Q: What does HSE06 ΔSCF on r²SCAN+rVV10 geometries give for an O atom (in C4H12HfO4; bonded to C and Hf, and to Si of the surface) of reacted Hf(OMe)4 (split into C3H9HfO3 (on O) and CH3O (on Si)) on non-crystalline SiO2 carrying 4.1 fluorine atoms per nm² of surface (coverage 0.69 per nm²) (remark: its lab check passed, but had no case like this; one small patch, and a learned potential made the glass; the surface is metastable, as it has a lower form; other products may be lower)?
A: The EB(O 1s) (adsorbate-free surface E_vac = 0, calibrated to one experimental line) is 538.88 eV and the ΔEB(O 1s) relative to the substrate line is 0.08 eV.

Task: estimate the HSE06 ΔSCF on r²SCAN+rVV10 geometries result for a surface O atom (bonded to H and 2 Al, and to Zn of the adsorbate; donating 2 H bonds to O; level with the adsorbate-free surface's top heavy atom) beside intact adsorbed ZnEt2 on hydroxylated α-Al2O3(0001) (15.3 bridging OH/nm²) (coverage 0.73 per nm²) (remark: its lab check passed, but had no case like this).
Answer: EB(O 1s) (adsorbate-free surface E_vac = 0, calibrated to one experimental line) 535.72 eV and ΔEB(O 1s) relative to the substrate line 1.56 eV